First-principles data

Compound & Space group & System & Functional & Net moment [μB per atom] \\
\hline
WV₃O₈ & P2/m & [010]–[001] shear strain: +3.6% & SCAN & 0.35 \\
Ba2OsP2 & I4/mmm & at 3 GPa & r2SCAN meta-GGA & 0.06 \\